Crystal, Space group, observed, Functional, Result
rhombohedral BaSrO2, R-3m, -, diffusion Monte Carlo on cohesion (with LDA's fixed nodes), atomisation energy per atom calculated with diffusion QMC 5.16 eV/atom
hexagonal Li3FeSi2O7, P63, -, r2SCAN meta-GGA, maximum local magnetic moment 4.01 μ_B; saturation magnetisation μ_0M_s 0.14 T; magnetic energy difference ΔE = E_other − EFM (lowest-energy other order) -7 meV per magnetic atom
monoclinic AlNbO4, C2/m, -, r2SCAN meta-GGA, rigidity modulus 82 GPa; tensile modulus 216 GPa
Li6MgI8, Fm-3m, -, r2SCAN meta-GGA, D_calc 4.12 g/cm3; energy relative to competing phases 18 meV per atom; cohesive energy (E_coh) 2.76 eV/atom
tetragonal BeAl2SiN4, I-4, -, r²SCAN+rVV10, net magnetization 0.00 Bohr magnetons per atom
tetragonal AgIn2SbTe2, I-4m2, -, r²SCAN+rVV10, formation enthalpy -0.28 eV/atom
α-LiBi, -, -, r²SCAN+rVV10, formation enthalpy -0.41 eV/atom
monoclinic NiCo2Se4, C2/m, -, r2SCAN meta-GGA, rigidity modulus 47 GPa; tensile modulus 117 GPa
trigonal CaAlSiH(0001) surface, P3m1, -, r2SCAN meta-GGA, surface energy 0.78 J/m^2
chalcopyrite-type ZnSiP2, -, formation enthalpy -123.9 kJ/mol, LAK, formation enthalpy -0.44 eV/atom
rhombohedral Li4Fe3GaO8, R-3m, -, r2SCAN meta-GGA, D_calc 4.53 g/cm3; cohesive energy (E_coh) 4.81 eV/atom
La2CoSi, P21/m, -, r2SCAN meta-GGA, maximum local magnetic moment 0.65 μ_B; saturation magnetisation μ_0M_s 0.00 T; magnitude of the spin polarization at the Fermi level 0.00 %; magnetic energy difference ΔE = E_other − EFM (lowest-energy other order) -4 meV per magnetic atom